Calculated properties

## Ag32Se32Sn7Tc (Cm)
r2SCAN+rVV10 results
energy of formation: -0.18 eV per atom

## Na2LiNi3O6 (P-1)
r2SCAN+U+rVV10 results
largest atomic moment: 0.99 μB
magnetisation: 0.00 T
lead of parallel spins over the best other order: -4 meV per magnetic atom

## Br2ClMo (Pmmn)
r2SCAN+U+rVV10 results
shear modulus: 5 GPa
Young's modulus: 14 GPa

## (001)-oriented barium digermanate surface (Cmce)
the study of adsorption in HSE06 (starting from r2SCAN's structures) results
adsorption energy of OH by HSE06: 2.75 eV

## (010)-oriented Cu2HgSSiTe3 surface (Cm)
r2SCAN meta-GGA results
remark: on (010), next to Cu, Hg and Te
energy of H2's fragments side by side in r2SCAN: 0.60 eV

## Nd3MgIn2 (P-3m1)
r2SCAN meta-GGA results
volume: 29.1 Å³ per atom

## O56P16VW7 (P-1)
r2SCAN+U results
energy of formation: -2.35 eV per atom

## CaFeO6Re (Pc)
HSE06 hybrid DFT results
energy of formation: -1.90 eV per atom

## Fe3Ni13 (Im-3m)
r2SCAN meta-GGA results
volume: 10.8 Å³ per atom

## Al9Mg3Ni2 (Immm)
r2SCAN+rVV10 results
volume: 16.4 Å³ per atom

## (023)-oriented C3Cr2V2 surface (Cmcm)
r2SCAN meta-GGA results
surface energy: 2.25 J/m²

## (0001)-oriented sodium hexabromorhenate surface (R-3)
r2SCAN+rVV10 results
ionization potential: 6.75 eV

## B2Mo3 (P4/mbm)
the RPA on the rivals' mixture (on r2SCAN's orbitals) results
energy above the rivals' mixture by the RPA: 14 meV per atom

## BiCuO2 (P21/m)
vdW-DF3-opt2 results
volume: 16.3 Å³ per atom

## (010)-oriented Cu2SeSiTe2 surface (Imm2), slab: large
RPBE results
remark: relaxed again to a volume 8% larger than its try's
adsorption energy of OOH by RPBE: 3.884 eV

## Ta6Ga5 (P63/mmc), interstitial N
r2SCAN meta-GGA results
binding energy of one added N atom: 0.62 eV
volume that one added N atom takes up: 6.4 Å³
change of the cell's net moment with one N atom added: 0.00 μB

## Co3Fe2Ga (P-3m1)
r2SCAN meta-GGA results
energy of the cheapest swap of two unlike atoms: 0.07 eV

## Bi24NbSb7Se48 (P1)
r2SCAN+rVV10 results
bulk modulus: 30 GPa

## (107)-oriented Cu4Ti3 surface (I4/mmm)
r2SCAN meta-GGA results
work function: 4.20 eV

## Al15O48TiY16 (P-1)
r2SCAN0 results
remark: the magnetic order is undecided
largest atomic moment: 0.67 μB
magnetisation: 0.01 T

## BiTaO4 (P-1)
r2SCAN meta-GGA results
remark: no self-trapped carrier was found
electron self-trapping energy: 0.00 eV

## NdRe2Si2B (P4/mmm), (001) surface
RPBE results
adsorption energy of H by RPBE: -0.28 eV

## TbGaI (P-3m1)
r2SCAN+D4 results
barrier to sliding: 0.90 meV/Å²
barrier to sliding, at the harder gap if there are two: 0.90 meV/Å²

## Ti2Zn2Al (Cmmm), (100) surface
r2SCAN meta-GGA results
surface energy: 1.91 J/m²